Q: What does DFT (PBEsol) give for monoclinic MnAgI$_4$ (C2) (remark: not the ground state)?
A: The mean atomic volume is 35 Å^3/atom.

Q: What does CHGNet 0.3.0 (machine-learned potential) give for caesium silver bismuth bromide double perovskite (+1% biaxial strain in the (111) plane)?
A: The mean atomic volume is 38 Å^3/atom.

Q: What does SevenNet-0 (machine-learned potential) give for ZrAu3 (Pmmn)?
A: The mean atomic volume is 19 Å^3/atom.

Q: What does DFT (PBEsol) give for monoclinic ordered Ge$_{0.5}$Sn$_{0.5}$S$_{0.25}$Te$_{0.625}$Se$_{0.125}$ (P2/m)?
A: The mean atomic volume is 26 Å^3/atom.

Q: What does hybrid DFT (HSE06) give for Sc3CoGa3Ge2 (P-62m) (-0.75% uniaxial strain along [1-100])?
A: The mean atomic volume is 17 Å^3/atom.

Q: What does DFT (PBEsol) give for pyrochlore V$_2$Lu$_2$O$_7$ (no spin)?
A: The mean atomic volume is 11 Å^3/atom.

Q: What does PBEsol+D3 give for AlSI (P21/m) (remark: doubtful: it relaxed to a cell whose proportions differ from the given one's by over 8%)?
A: The mean atomic volume is 28 Å^3/atom.

Q: What does DFT (r2SCAN) give for Ti2MnIr2PdMg2 (P-4m2)?
A: The mean atomic volume is 15 Å^3/atom.

Task: estimate the DFT (PBEsol) result for tetragonal TiCdRb$_2$O$_4$ (I$\bar{4}$).
Answer: mean atomic volume 18 Å^3/atom

Q: What does DFT (r2SCAN) give for BaAl2Ga2O7 (P63/m) (at 1.5 GPa)?
A: The mean atomic volume is 12 Å^3/atom.

Q: What does rev-vdW-DF2 give for rhombohedral Ge$_2$Bi$_2$S$_2$Te$_3$ (R3m) (-0.8% biaxial strain in the (0001) plane)?
A: The mean atomic volume is 28 Å^3/atom.

Q: What does DFT (r2SCAN) give for trigonal VTa$_2$SiC$_4$ (P3m1)?
A: The mean atomic volume is 13 Å^3/atom.